DFT results

Compound, Space group, System, Functional, Result
Zr2ZnN, R3m, -, HSE06 hybrid DFT, density of states N(E) averaged over approximately E_F ± 0.2 eV 0.346 states/eV per atom; avg. Fermi velocity v_F 5.002 10⁵ m/s
Lu2C, P-3m1, -, WC, density of states N(E) averaged over approximately E_F ± 0.2 eV 0.767 states/eV per atom; avg. Fermi velocity v_F 2.284 10⁵ m/s
Co2YGe2, I4/mmm, -1.5% biaxial strain in the (001) plane, r2SCAN meta-GGA, density of states N(E) averaged over approximately E_F ± 0.2 eV 0.420 states/eV per atom; strain energy 5.412 meV/atom; mean in-plane stress σ_∥ (positive = tensile) -3.966 GPa
Zr2Te, P-3m1, -, SCAN, density of states N(E) averaged over approximately E_F ± 0.2 eV 0.429 states/eV per atom; avg. Fermi velocity v_F 2.228 10⁵ m/s
Ga3RuCaLi, R3m, "+1.5% biaxial strain in the (0001) plane, other dimensions held", DFT (PBEsol), density of states N(E) averaged over approximately E_F ± 0.2 eV 0.636 states/eV per atom; mean in-plane stress σ_∥ (positive = tensile) 2.517 GPa
CuBaTe2, I-4m2, -, HSE06 hybrid DFT, density of states N(E) averaged over approximately E_F ± 0.2 eV 0.439 states/eV per atom; avg. Fermi velocity v_F 4.659 10⁵ m/s
ZrAgSn, F-43m, -, r2SCAN meta-GGA, density of states N(E) averaged over approximately E_F ± 0.2 eV 0.602 states/eV per atom; avg. Fermi velocity v_F 4.726 10⁵ m/s; isotropically averaged Drude plasma energy 4.131 eV; ρ × λ (directional average) 14.38 10⁻¹⁶ Ω m²
VRu2, Immm, on the lattice of VNi2, DFT-LDA, density of states N(E) averaged over approximately E_F ± 0.2 eV 1.118 states/eV per atom; avg. Fermi velocity v_F 4.299 10⁵ m/s
Pd2B, Pnnm, -3.6% biaxial strain in the (100) plane, DFT (PBEsol), density of states N(E) averaged over approximately E_F ± 0.2 eV 0.258 states/eV per atom; strain energy 17.55 meV/atom; mean in-plane stress σ_∥ (positive = tensile) -6.501 GPa
hexagonal Sb2Te, -, -, r2SCAN+D4, density of states N(E) averaged over approximately E_F ± 0.2 eV 0.072 states/eV per atom
Pt4Si3Ge, Pm, "-3% uniaxial strain along [001], other dimensions held", vdW-DF-cx, density of states N(E) averaged over approximately E_F ± 0.2 eV 0.234 states/eV per atom
ZrHfRu2, Fm-3m, on the lattice of ZrNbRu2, optB88-vdW, density of states N(E) averaged over approximately E_F ± 0.2 eV 0.246 states/eV per atom; avg. Fermi velocity v_F 4.711 10⁵ m/s
SnGe, P-3m1, -, HLE17, density of states N(E) averaged over approximately E_F ± 0.2 eV 0.157 states/eV per atom; avg. Fermi velocity v_F 3.826 10⁵ m/s
CuPtLa2C, P4/mmm, -, r2SCAN meta-GGA, density of states N(E) averaged over approximately E_F ± 0.2 eV 0.724 states/eV per atom; isotropically averaged Drude plasma energy 4.476 eV; intraband plasma energy for polarisation parallel to the basal plane 3.839 eV; free-carrier plasma energy in the c direction 5.533 eV; ρ × λ (directional average) 12.09 10⁻¹⁶ Ω m²; in-plane ρλ product 16.32 10⁻¹⁶ Ω m²
Nb2ScSi2, P4/mbm, -, DFT-LDA, density of states N(E) averaged over approximately E_F ± 0.2 eV 0.466 states/eV per atom
Mo2C, R-3m, -, GAM, density of states N(E) averaged over approximately E_F ± 0.2 eV 0.517 states/eV per atom; avg. Fermi velocity v_F 5.533 10⁵ m/s; isotropically averaged Drude plasma energy 6.081 eV; intraband plasma energy for polarisation parallel to the basal plane 6.569 eV; free-carrier plasma energy in the c direction 4.961 eV; ρ × λ (directional average) 8.231 10⁻¹⁶ Ω m²
Ti2WSi6, C222, -, rVV10, density of states N(E) averaged over approximately E_F ± 0.2 eV 0.279 states/eV per atom
ZrGa2Al3, P-4m2, -, HSE06 hybrid DFT, density of states N(E) averaged over approximately E_F ± 0.2 eV 0.263 states/eV per atom
AuPtScMg, F-43m, -, DFT (PBEsol), density of states N(E) averaged over approximately E_F ± 0.2 eV 0.487 states/eV per atom; avg. Fermi velocity v_F 7.959 10⁵ m/s; arithmetic mean of the Voigt and Reuss shear moduli 39.99 GPa; VRH Young's modulus 108.4 GPa; elastic tensor component C11 154.0 GPa; elastic tensor component C12 110.0 GPa
Al2RhRu2Ti, Cmmm, +2.4% uniaxial strain along [010], DFT (PBEsol), density of states N(E) averaged over approximately E_F ± 0.2 eV 0.410 states/eV per atom; strain energy 6.832 meV/atom; stress along the uniaxial loading direction (positive for tension) 6.721 GPa
SnHgSe, Cmme, at 6 GPa, OFR2, density of states N(E) averaged over approximately E_F ± 0.2 eV 0.140 states/eV per atom
CaBa3, Fm-3m, -, DFT-LDA, density of states N(E) averaged over approximately E_F ± 0.2 eV 1.617 states/eV per atom; avg. Fermi velocity v_F 2.221 10⁵ m/s
Pb2La4Ca2ON, I4/mmm, -, DFT-LDA, density of states N(E) averaged over approximately E_F ± 0.2 eV 0.691 states/eV per atom
ZnAgZr, P-6m2, -, DFT-LDA, density of states N(E) averaged over approximately E_F ± 0.2 eV 0.498 states/eV per atom; avg. Fermi velocity v_F 4.558 10⁵ m/s